Computed values

With r2SCAN+rVV10, we obtain for P63/mmc NbSe2(0001) on Fm-3m Ni(100) a work of separation per unit area of 2.13 J/m^2, a minimum interfacial distance of 2.29 Å and a ΔΦ (NbSe₂ relative to Ni) of 0.668 eV.
With r2SCAN+rVV10, we obtain for P63/mmc Ti(0001) on P21/c Ba2Bi2O5(100) a minimum interfacial distance of 1.94 Å and a dipole-induced potential shift at the interface of 1.18 eV.
With r2SCAN+rVV10, we obtain for GaP (111)B covered by PtCoO₂ (0001) (remark: this method failed a lab check: work of separation) a work of separation per unit area of 4.27 J/m^2.
With r2SCAN+rVV10 with HSE06 band edges, we obtain for the KF (100)/SrSiO₃ (100) interface, lattice match 2 a valence band offset ΔEv (positive if lower in SrSiO₃) of -1.68 eV and a conduction band offset ΔEc (positive if lower in SrSiO₃) of 0.259 eV.
With r2SCAN, we obtain for Ti₉Re₇Ni₂ [#65] a bulk modulus of 222 GPa.
With r2SCAN, we obtain for a (100) slab of ordered In₀.₈Ga₀.₂N [#4] a surface energy of 1.57 J/m^2.
Calculations on a LuMg (110) contact to MgO (100), lattice match 2 with r2SCAN+rVV10 with HSE06 band edges (remark: this method failed a lab check: a barrier's change between two metals on one substrate) yield a φBn of 1.85 eV and a φBp of 4.85 eV.
Calculations on NiZnAl2 [P42/mnm] with PBEsol yield a shear modulus of 71 GPa and an E of 177 GPa.
Calculations on Hf5ZnB8 [R-3m] with r2SCAN yield a cell volume per atom of 11.2 Å³ per atom.
Calculations on 4H SiC (112̄0) covered by Au (111), lattice match 2 with r2SCAN+rVV10 yield a minimum interfacial distance of 2.19 Å and a dipole-induced potential shift at the interface of 0.271 eV.
Calculations on the YScO₃ (001)/CdTe (110) interface with r2SCAN+rVV10 with HSE06 band edges yield a valence band offset ΔEv (positive if lower in CdTe) of -2.05 eV and a conduction band offset ΔEc (positive if lower in CdTe) of 2.96 eV.
With r2SCAN+rVV10, we obtain for CdF₂ (111) covered by Cd (0001) a minimum interfacial distance of 2.52 Å and a dipole-induced potential shift at the interface of -0.656 eV.